| crystal | space group | case | functional | remark | result |
|---|---|---|---|---|---|
| FrBe₂BO₃F₂ | R32, No. 155 | -2% (0001) biaxial strain | DFT (r2SCAN) | - | elastic strain energy 8.267 meV/atom; average in-plane stress (tensile positive) -4.779 GPa |
| Zr₃S₂Se₄ | P3̄m1, No. 164 | +2% (0001) biaxial strain | DFT (LDA) | - | elastic strain energy 8.370 meV/atom; average in-plane stress (tensile positive) 2.856 GPa |
| thortveitite (Sc2Si2O7) | C2/m | +1% uniaxial strain along [001] | MACE-MPA-0+D3(BJ) (machine-learned potential) | - | elastic strain energy 0.593 meV/atom; stress along the uniaxial loading direction (positive for tension) 1.631 GPa |
| ordered Ba₀.₅Sr₀.₅Bi₅ | C2/m, No. 12 | +2.25% [010]/[100] shear strain | PET-OMat-S (machine-learned potential) | doubtful: it relaxed to a cell whose proportions differ from the given one's by over 8% | elastic strain energy 0.543 meV/atom; shearing stress (τ) 0.220 GPa |
| SrZn₂F₆ | P3̄1m, No. 162 | -1% [11̄00] uniaxial strain | DFT (r2SCAN) | - | elastic strain energy 0.263 meV/atom; stress along the uniaxial loading direction (positive for tension) -0.593 GPa |
| ordered AlP₀.₅Sb₀.₅ | R3m, No. 160 | +2.25% [0001] uniaxial strain | DFT (PBEsol) | - | elastic strain energy 4.450 meV/atom; stress along the uniaxial loading direction (positive for tension) 2.590 GPa |
| ordered Ga₀.₇₅Al₀.₂₅P | P4̄m2, No. 115 | (001) plane strained biaxially by +1.5%, remaining dimensions unchanged | LAK | - | elastic strain energy 6.382 meV/atom; average in-plane stress (tensile positive) 2.921 GPa |
| VIr₃ | Pm3̄m, No. 221 | -1.5% [001] uniaxial strain | SevenNet-l3i5 (machine-learned potential) | - | elastic strain energy 2.665 meV/atom; stress along the uniaxial loading direction (positive for tension) -3.935 GPa |